{"formula": "aminated m-HfO2(001) (initially 3.8 μ-NH2 nm⁻² and 3.8 μ-OH nm⁻²) at an adsorbed HF coverage of 5.7 nm⁻²", "case": "removal of one surface atom as HfF4(g), simulation cell with a 1.05 nm² cross-section parallel to the surface", "xc": "rev-vdW-DF2//r²SCAN+rVV10", "remark": "not checked against measurements; a rebuilt layer, which a real surface needn't reach; an upper bound; the starting surface has a lower form", "lowest removal energy found among the sites, with any ligands supplied by the surface [eV]": 5.42}
{"formula": "(0001) surface of AlN, three quarters of its topmost aluminum atoms capped by OH and the remainder by H2O, following adsorption of 2.0 HCl per square nanometer", "case": "removal of one surface atom as NH3(g), simulation cell with a 1.00 nm² cross-section parallel to the surface", "xc": "r²SCAN+rVV10", "remark": "not checked against measurements; a rebuilt layer, which a real surface needn't reach; an upper bound; the polar slab has an unscreened field; the starting surface has a lower form", "lowest removal energy found among the sites, with any ligands supplied by the surface [eV]": 3.18}